Simulation summary

When the gas-phase reaction [ZrMe4]2 → 2 ZrMe4 is calculated with ωB97M(2)//PBE0-D3(BJ) (remark: not checked against measurements), the reaction enthalpy for dissociation at 298 K is 54.9 kJ/mol.
When the gas-phase reaction [GaCl2Br]2 → 2 GaCl2Br is calculated with CCSD(T)//PBE0-D3(BJ), the reaction enthalpy for dissociation at 298 K is 93.0 kJ/mol.
When the gas-phase reaction [TiF4]2 → 2 TiF4 is calculated with PBE0-D3(BJ) (remark: not checked against measurements), the reaction enthalpy for dissociation at 298 K is 23.9 kJ/mol and the molar reaction entropy Δ_rS_m at 298 K and 1 bar is 146 J/(mol K).
When the gas-phase reaction [Mg(NHMe)2]2 → 2 Mg(NHMe)2 is calculated with PBE0-D3(BJ) (remark: not checked against measurements), the reaction enthalpy for dissociation at 298 K is 259.2 kJ/mol and the molar reaction entropy Δ_rS_m at 298 K and 1 bar is 194 J/(mol K).
When the gas-phase reaction Mo2O2Cl6 → 2 MoOCl3 is calculated with ωB97M(2)//PBE0-D3(BJ) (remark: not checked against measurements; a ground state's spin is unsure), the reaction enthalpy for dissociation at 298 K is 127.1 kJ/mol.
We ran r²SCAN+rVV10//PBE0-D3(BJ) on the gas-phase reaction Ru2O2F8 → 2 RuOF4 (remark: not checked against measurements) and found that its reaction enthalpy for dissociation at 298 K is 21.2 kJ/mol.
When the gas-phase reaction [AlH2(OMe)]2 → 2 AlH2(OMe) is calculated with PBE0-D3(BJ) (remark: not checked against measurements), the reaction enthalpy for dissociation at 298 K is 243.5 kJ/mol and the molar reaction entropy Δ_rS_m at 298 K and 1 bar is 193 J/(mol K).
When the gas-phase reaction [Sc(OtBu)3]2 → 2 Sc(OtBu)3 is calculated with ωB97M-V//PBE0-D3(BJ) (remark: not checked against measurements), the reaction enthalpy for dissociation at 298 K is 304.5 kJ/mol, the G(products) − G(reactants) at 298 K and 1 bar is 220 kJ/mol, the G(products) − G(reactants) at 500 K and 1 bar is 161 kJ/mol and the G(products) − G(reactants) at 700 K and 1 bar is 102 kJ/mol.
When the gas-phase reaction [SnF4]2 → 2 SnF4 is calculated with r²SCAN-D4//PBE0-D3(BJ), the reaction enthalpy for dissociation at 298 K is 84.2 kJ/mol.
When the gas-phase reaction [InH2(OMe)]2 → 2 InH2(OMe) is calculated with r²SCAN-D4//PBE0-D3(BJ) (remark: not checked against measurements), the reaction enthalpy for dissociation at 298 K is 204.7 kJ/mol.
When the gas-phase reaction [Y(OEt)3]2 → 2 Y(OEt)3 is calculated with r²SCAN-D4//PBE0-D3(BJ) (remark: not checked against measurements), the reaction enthalpy for dissociation at 298 K is 268.0 kJ/mol.
When the gas-phase reaction [Ir(CO)4]2 → 2 Ir(CO)4 is calculated with ωB97M(2)//PBE0-D3(BJ) (remark: not checked against measurements; the dimer is a loose pair), the reaction enthalpy for dissociation at 298 K is 221.5 kJ/mol.
We ran CCSD(T)//PBE0-D3(BJ) on the gas-phase reaction [ZnCl(NMe2)]2 → 2 ZnCl(NMe2) (remark: not checked against measurements) and found that its reaction enthalpy for dissociation at 298 K is 194.2 kJ/mol.
When the gas-phase reaction [NiI2]2 → 2 NiI2 is calculated with PBE0-D3(BJ) (remark: not checked against measurements; a ground state's spin is unsure), the reaction enthalpy for dissociation at 298 K is 137.2 kJ/mol and the molar reaction entropy Δ_rS_m at 298 K and 1 bar is 166 J/(mol K).
We ran ωB97M-V//PBE0-D3(BJ) on the gas-phase reaction [AlH2(SMe)]2 → 2 AlH2(SMe) (remark: not checked against measurements) and found that its reaction enthalpy for dissociation at 298 K is 180.6 kJ/mol, its G(products) − G(reactants) at 298 K and 1 bar is 125 kJ/mol, its G(products) − G(reactants) at 500 K and 1 bar is 86 kJ/mol and its G(products) − G(reactants) at 700 K and 1 bar is 48 kJ/mol.
We ran rev-vdW-DF2//PBE0-D3(BJ) on the gas-phase reaction Sc2(N(CH3)2)6 → 2 Sc(N(CH3)2)3 (remark: not checked against measurements) and found that its reaction enthalpy for dissociation at 298 K is 228.4 kJ/mol.